DFT-r2SCAN gives orthorhombic Pd₉Si₂ (Pnma) (remark: −1.03 eV on another face) an E_ads(H) − E_ads(O) (r2SCAN) of -0.70 eV.